Task: estimate the transition-state theory on rev-vdW-DF2//r2SCAN+rVV10 result for the reaction MoCl5 → MoCl4* + Cl* at a full inhibitor layer of octylphosphonic acid (bound by OctPO3H2 → PC8H18O3* + ½ H2; 5.9 per nm²) on pristine Mo(110) (1.54 nm² cell, gas at 10 Pa) (remark: not checked against measurements; from a constrained structure, not a true saddle; the adsorbed precursor is ionized, so this holds only at about one per cell; with estimated vibrations).
Answer: log10 of the first-order rate constant for reaction of the adsorbed species, in s⁻¹, at 400 °C -51.0